First-principles data

tetragonal Zr$_8$Cu(001) (space group I4/mmm, #139), 8.4 Å thick layer by HSE06 => computed E$_g$ 0.00 eV
orthorhombic LaLuSc$_2$O$_6$ (space group Imm2, #44), Y$_{Sc}$, on 1 of 6 sublattice sites by r2SCAN => substitutional energy 0.71 eV